DFT results

crystal  symmetry  case  functional  result
Ca3Mg  Pm-3m, no. 221  -  PET-OMat-S (machine-learned potential)  atomic volume 36 Å3/atom
MgZn2S3  I-4m2, no. 119  [001]–[110] shear strain: +2.25%  r²SCAN  nearest-neighbor distance averaged over all atoms 2.353 Å; shortest S–neighbor distance in the first coordination shell 2.338 Å; longest S bond length in the first coordination shell 2.432 Å